Simulation summary

With r²SCAN, we obtain for a neutral Pt-on-Zn antisite in Pt2AgZn (space group Pmmm) (under +1% of biaxial strain in the (100) plane ({100} on the underlying tetragonal axes), 32-atom cell, from the pure elements) (remark: doubtful: it includes the strain energy of another functional's geometry) a formation energy of 1.24 eV.

With mBJ, we obtain for N_O in cadmium gallate spinel (12.5% N-doped) a theoretical occupied-unoccupied gap of 1.272 eV.

Calculations on ordered CuGa₀.₅Al₀.₅O₂ (space group P3̄m1) with GGA-PBE (remark: doubtful) yield a directional harmonic mean hole mass ⟨1/mh*⟩⁻¹ of 2.054 m0.

Calculations on a film with its surfaces parallel to the (001) planes of MoPt₂ (t ≈ 12 Å, outermost Pt atoms replaced with Pd) with GGA-PBE yield an electronic DOS in a window of about ±0.2 eV centered on the Fermi energy of 0.916 states/eV per atom.

With r2SCAN+rVV10, we obtain for Se_S (q = 0) (site 3 of 7) in Mo₃VS₇Se (space group Cm) (supercell of 24 atoms) an electronic DOS in a window of about ±0.4 eV centered on the Fermi energy of 0.240 states/eV per atom.

Calculations on CoAuAgGa (space group P4mm) with PET-OMat-S (machine-learned potential) yield a bulk modulus B of 113 GPa.

With LDA, we obtain for the TiNbO₄ (010) surface (space group Cmmm) (10.0-Å-thick slab) a mean nearest-neighbour (NN) spacing of 1.914 Å, a z_max − z_min of the slab's atomic positions of 9.246 Å and a shortest interatomic distance of 1.808 Å.

Calculations on Al_Mo (site 2 of 2) in NbWMo₂Se₈ (space group P3m1) (16.7% Al-doped) with PBE+D3(BJ) yield a cell parameter a of 3.333 Å, a unit cell dimension c of 25.27 Å, a mean distance between the dopant and its 6 nearest neighbours of 2.581 Å and a ΔV/V (per-atom volumes) of 0.844 %.

With GGA-PBEsol, we obtain for TiNb₂Mo₄ (space group Cm) a cell parameter a of 4.514 Å, a lattice constant b of 3.168 Å and a unit cell dimension c of 15.80 Å.

With GGA-PBE, we obtain for V_As (q = 0) (site 1 of 4) in ordered Ga₀.₄Al₀.₆As₀.₈Sb₀.₂ (space group Cm) (30-atom cell, chemical potentials of the pure elements) (remark: doubtful) a formation energy of 2.96 eV.

Calculations on V_N (q = 0) in TiHfCN (space group R3m) (supercell of 28 atoms) with r²SCAN yield an average nearest-neighbor outward relaxation at the defect site of 0.072 Å and a largest displacement magnitude among host-lattice atoms of 0.106 Å.

Calculations on the FeSi-type chromium monosilicide (001) surface (9.1-Å-thick slab) with GGA-PBE (remark: doubtful: it includes the strain energy of another functional's geometry) yield a surface formation energy of 2.21 J/m^2.

Calculations on Au_In (q = 0) in Au₂InGa₂ (space group P6₃/mmc) (supercell of 30 atoms) with GGA-PBE yield an electronic DOS in a window of about ±0.4 eV centered on the Fermi energy of 0.377 states/eV per atom.

Calculations on ordered W₀.₅Mo₀.₅S₀.₅Se₁.₅ (space group Cm) with r2SCAN+D3(BJ) yield a directional harmonic mean hole mass ⟨1/mh*⟩⁻¹ of 0.875 m0.

With HSE06@PBE, we obtain for LiC (space group Immm) a theoretical max. energy gap near EF of 4.634 eV and a theoretical occupied-unoccupied gap of 4.634 eV.

With HSE, we obtain for the ordered PbSe₀.₅Te₀.₅ (112̄0) surface (space group R3̄m) (8.9-Å-thick slab) a valence band maximum below the vacuum level of 5.05 eV.